First-principles data

We ran DFT-r2SCAN on monoclinic Li2ZnHfO4 [P2/c] and found that its E_f is -2.62 eV atom⁻¹.

When orthorhombic TlGaF4 [Cmcm] is calculated with r2SCAN+rVV10, the E_f is -2.66 eV atom⁻¹.

When tetragonal Ba2Mo3RuP4 [P42/mcm] is calculated with DFT-PBE, the cell volume per atom is 20.9 Å³/atom.

When the diamond NV⁻ colour centre with germanium in the cap position and strain components of −1.4%, +0.4% and +1% is calculated with our DFT code (PBE, 216 sites), the axial ZFS parameter is 2232 MHz.

We ran DFT-r2SCAN on hexagonal ScNi3Ru3P4 [P-6] and found that its E_f is -0.80 eV atom⁻¹.

We ran r2SCAN+rVV10 on the (112) surface of tetragonal Pd5TlAs [P4/mmm] and found that its work function Φ is 4.75 eV.

We ran our DFT code (r2SCAN) on GaSb, doped with 10^20.37 cm⁻³ Be, grown at 700 °C with anion share 1 and 10^−1 bar of hydrogen, annealed at 400 °C and found that its log10 of the hole concentration in cm⁻³ is 20.37, its acceptor ionization energy is 0.00997 eV and its supersaturation (μ − μ_sat) is -0.216 eV.

We ran our DFT code and PySCF (periodic CASCI) on Mo³⁺-activated Cs2NaInBr6 under 3 GPa and found that its E(²E_g) is 1.106 eV, its Franck–Condon excitation energy of the ⁴T_2 state is 2.433 eV, its Stokes shift (4T2) is 0.456 eV and its emission energy Eem is 1.106 eV.

We ran DFT-r2SCAN on tetragonal AcPt2Ge2 [I4/mmm] and found that its magnetic moment per atom is 0.00 Bohr magnetons per atom.

When orthorhombic Pb6O(BO3)3Br [Pbcm] is calculated with DFT-r2SCAN, the mass per unit volume is 7.28 g/cm³, the ΔE vs. competing phases is 0 meV per atom and the cohesive energy per atom is 5.06 eV atom⁻¹.

We ran r2SCAN+rVV10 on the (110) surface of Ba3PtO [Cmcm] and found that its E_surf is 0.41 J/m².

We ran RPBE on Ag3Au/Ag(111) under +2% strain at 400 °C and 10000 Pa and found that its lowest exchange energy Eex with the second layer is 0.06 eV, its forward barrier of the O + H step is 0.48 eV and its Ea(OH + H) is 0.44 eV.

When orthorhombic CsNa3BaO3 [Imm2] is calculated with DFT-r2SCAN, the magnetic moment per atom is 0.00 Bohr magnetons per atom.

When tetragonal LiTlF4 [I41/a] is calculated with DFT-HSE06, the calculated minimum direct band gap is 5.02 eV.

When Sn in Al36Ga12N48 at +1% strain is calculated with HSE (32% exact exchange), the formation energy ΔEf from strain-free parent binaries is 6 meV per cation.

When ZnSe with 11% ZnTe, doped with 10^17.3 cm⁻³ As, grown at 800 °C with anion share 0.5 is calculated with HSE (33% exact exchange) defect energies in mass action, the log10 of the hole concentration in cm⁻³ is 12.43.